We ran PBEsol on HSE06 geometries on the model's 6 In atoms bonded to six O in the amorphous InGaZn4O7 in a stack of a-Al2O3 on a-InGaZn4O7 (remark: atoms' shifts narrowly missed their lab check; one small model of the interface) and found that its mean initial-state In 3d binding energy shift relative to the average in the amorphous InGaZn4O7 interior is -0.16 eV, its lowest initial-state shift ΔEB of the In 3d level relative to its mean in the interior of the amorphous InGaZn4O7 is -0.71 eV and its max. initial-state In 3d BE shift (vs. mean BE inside the a-InGaZn4O7) is 0.27 eV.